First-principles data

HoThAl₄ in I4̄m2 was studied in r2SCAN meta-GGA, where its heat of formation equals -0.46 eV atom⁻¹.
Na₂CdS₂ in P3̄m1 was studied in r2SCAN meta-GGA, where its heat of formation equals -0.99 eV atom⁻¹.
Within r2SCAN meta-GGA, sodium yttrium oxide in R3̄m is found to have a heat of formation of -3.06 eV atom⁻¹.
Within r2SCAN meta-GGA, Li₁₁Rh₇Pd₄Ga₂₂ in C2/m is found to have a heat of formation of -0.56 eV atom⁻¹.
ZnGaON in P3m1 was studied in HSE06 hybrid DFT, where its heat of formation equals -1.06 eV atom⁻¹.
KTh₂N₃ in P3̄m1 was studied in r2SCAN+rVV10, where its heat of formation equals -1.50 eV atom⁻¹.
Ti2Ni2In in P4/mbm was studied in r2SCAN meta-GGA, where its heat of formation equals -0.44 eV atom⁻¹.
Within r2SCAN+rVV10, YPdAs in P4/nmm is found to have a heat of formation of -1.26 eV atom⁻¹.
NiCuZn in Cmmm was studied in r2SCAN meta-GGA, where its heat of formation equals -0.14 eV atom⁻¹.
Within r2SCAN meta-GGA, Re₂AlSi₃ in Amm2 is found to have a heat of formation of -0.33 eV atom⁻¹.
CsAlS₂ in C2/c was studied in r2SCAN+rVV10, where its heat of formation equals -1.56 eV atom⁻¹.
NaYCdF₆ in P3 was studied in r2SCAN+rVV10, where its heat of formation equals -3.55 eV atom⁻¹.
KTl₃UO₅ in P2/m was studied in DFT (PBEsol), where its heat of formation equals -1.81 eV atom⁻¹.
Within optB86b-vdW, NaAs₄O₆I in P6/mmm is found to have a heat of formation of -1.29 eV atom⁻¹.
Within r2SCAN meta-GGA, BaCu₃Zn₂ in P6/mmm is found to have a heat of formation of -0.06 eV atom⁻¹.
Within DFT (PBE), La₃Sn in Pm3̄m is found to have a heat of formation of -0.48 eV atom⁻¹.
Hg₂InTaO₆ in R3̄ was studied in r2SCAN meta-GGA, where its heat of formation equals -1.68 eV atom⁻¹.
Within r2SCAN meta-GGA, Li₁₆Ga₁₅AlO₃₂ in R3̄m is found to have a heat of formation of -2.22 eV atom⁻¹.
B19 TiPt in Pmma was studied in r2SCAN+rVV10, where its heat of formation equals -0.99 eV atom⁻¹.
Pd₅HgP in P4/mmm was studied in r2SCAN meta-GGA, where its heat of formation equals -0.41 eV atom⁻¹.
PbSiTeO₆ in P312 was studied in r2SCAN+rVV10, where its heat of formation equals -1.82 eV atom⁻¹.
Within r2SCAN meta-GGA, Ba₃Gd₄O₉ in R3 is found to have a heat of formation of -3.36 eV atom⁻¹.
Ba₂PdAu in Fm3̄m was studied in r2SCAN meta-GGA, where its heat of formation equals -0.65 eV atom⁻¹.
B₂PN in P3m1 was studied in r2SCAN meta-GGA, where its heat of formation equals -0.29 eV atom⁻¹.
Within r2SCAN meta-GGA, CaY₂Pd in Cmcm is found to have a heat of formation of -0.40 eV atom⁻¹.
Within r2SCAN meta-GGA, BaPt in Cmcm is found to have a heat of formation of -0.85 eV atom⁻¹.
Ba₄Sb₂Te in I4̄2d was studied in r2SCAN+rVV10, where its heat of formation equals -1.58 eV atom⁻¹.
Within DFT (PBE), Zr₂PdH₂ in I4/mmm is found to have a heat of formation of -0.56 eV atom⁻¹.
Ir3P2 in P-4m2 was studied in r2SCAN meta-GGA, where its heat of formation equals -0.37 eV atom⁻¹.
Within r2SCAN meta-GGA, Tb₂W₂Si₂C in C2/m is found to have a heat of formation of -0.61 eV atom⁻¹.
Within r2SCAN meta-GGA, Mg₃Ga₂AlB₆ in P3m1 is found to have a heat of formation of -0.13 eV atom⁻¹.
PbNiTeO₆ in P312 was studied in r2SCAN+U, where its heat of formation equals -1.13 eV atom⁻¹.